DFT results

We ran r²SCAN on BInLa2Pt6 [R-3m] and found that its theoretical bandgap energy is 0.00 eV.